First-principles data

We ran DFT-LDA on NaCl-type CaO with 4 Sr substituted for Ca per 16 formula units (one quasi-random cell, stress-free, space group Fmm2, pseudocubic axes a ≤ b ≤ c) (remark: not checked against measurements; includes local shifts around the defects) and found that its mean polar displacement Δ_Ca along a is 0.000 Å, its b component of the average Ca polar displacement is 0.000 Å, its average polar displacement of Ca along c is 0.000 Å and its ionic polarisation (point-charge model, formal valences) is 0.0 μC/cm².